HfZrO4 (Pc), Ga on Hf's site next to Ga on Hf's site, polar orthorhombic phase, Hf and Zr in alternate (001) planes, charge -1, spin 1/2, about C1 symmetry, nucleus: Zr with 7 O at 2.03 to 2.29 Å, 2.19 Å from the atom with the most spin / PBEsol on HSE06 geometries (remark: this charge is never the stable one; the isotropic part is numerically unsure by about 3 MHz; the isotropic part lacks core polarization) / isotropic ⁹¹Zr hyperfine coupling a 4.29 MHz
monoclinic zirconium dioxide, Si atom occupying a Zr lattice site complexed with a C atom occupying an O lattice site (SiZr–CO), charge +1, spin 1/2, on the O site with 4 Zr at a mean 2.21 Å, about C1 symmetry, nucleus: Zr with 7 O at 2.02 to 2.31 Å, 3.21 Å from the atom with the most spin / PBEsol on HSE06 geometries (remark: this charge is never the stable one; the isotropic part is numerically unsure by about 3 MHz; the isotropic part lacks core polarization) / isotropic ⁹¹Zr hyperfine coupling a -10.9 MHz
ZrSiO4 (I41/amd), vacancy of O next to a vacancy of Si, charge -3, spin 1/2, about Cs symmetry, nucleus: Zr with 7 O at 2.00 to 2.36 Å, 3.71 Å from the atom with the most spin / HSE06 (remark: hardly checked against measurements for such a metal; much of the isotropic part may be the PAW potential's error; the isotropic part is numerically unsure by about 3 MHz; the orbital term is left out, and may be large; the isotropic part lacks core polarization) / isotropic ⁹¹Zr hyperfine coupling a -22.4 MHz
wurtzite AlN (P63mc), C on N's site next to Zr on Al's site, charge -1, spin 1/2, about Cs symmetry, nucleus: Zr with 4 N at 2.09 to 2.78 Å and 1 C at 2.14 Å, part of the defect and with the most spin / PBEsol on HSE06 geometries (remark: hardly checked against measurements for such a metal; much of the isotropic part may be the PAW potential's error; the isotropic part is numerically unsure by about 3 MHz; the orbital term is left out, and may be large; the isotropic part lacks core polarization) / isotropic ⁹¹Zr hyperfine coupling a 30.9 MHz
hafnia (Pca2₁, no. 29), Zr atom occupying a Hf lattice site complexed with a Ti atom occupying a Hf lattice site (ZrHf–TiHf), charge -2, spin 1, about C1 symmetry, nucleus: Zr with 7 O at 2.03 to 2.35 Å, part of the defect, 3.67 Å from the atom with the most spin / r²SCAN on HSE06 geometries (remark: hardly checked against measurements for such a metal; the isotropic part is numerically unsure by about 3 MHz; the electron may be partly the host's own; the isotropic part lacks core polarization; in a test radical the isotropic part was over 25% off the all-electron value) / isotropic ⁹¹Zr hyperfine coupling a 2.17 MHz
bixbyite indium(III) oxide (Ia3̄, no. 206), Zr atom occupying an In lattice site complexed with a Zn atom occupying an In lattice site (ZrIn–ZnIn), charge +1, spin 1/2, on the In site with 6 O at a mean 2.19 Å and the In site with 6 O at a mean 2.19 Å, about C1 symmetry, nucleus: Zr with 6 O at 2.06 to 2.19 Å, part of the defect, 6.17 Å from the atom with the most spin / DD-PBE0 on HSE06 geometries (remark: the isotropic part is numerically unsure by about 3 MHz; the isotropic part lacks core polarization) / isotropic ⁹¹Zr hyperfine coupling a 0.09 MHz
alpha-Al2O3 (R-3c), C on Al's site next to Zr on Al's site, charge -1, spin 1/2, about C1 symmetry, nucleus: Zr with 7 O at 1.91 to 2.82 Å and 1 C at 2.24 Å, part of the defect, 2.24 Å from the atom with the most spin / r²SCAN on HSE06 geometries (remark: this charge is never the stable one; the isotropic part is numerically unsure by about 3 MHz; the isotropic part lacks core polarization; in a test radical the isotropic part was over 25% off the all-electron value) / isotropic ⁹¹Zr hyperfine coupling a -17.1 MHz
hexagonal lanthana, interstitial H atom complexed with a Zr atom occupying a La lattice site (Hᵢ–Zr_{La}), charge +1, spin 1/2, about C1 symmetry, nucleus: Zr with 5 O at 2.05 to 2.22 Å and 1 H at 2.42 Å, part of the defect, 2.42 Å from the atom with the most spin / DD-PBE0 on HSE06 geometries (remark: hardly checked against measurements for such a metal; this charge is never the stable one; much of the isotropic part may be the PAW potential's error; the isotropic part is numerically unsure by about 3 MHz; the orbital term is left out, and may be large; the isotropic part lacks core polarization) / isotropic ⁹¹Zr hyperfine coupling a -184 MHz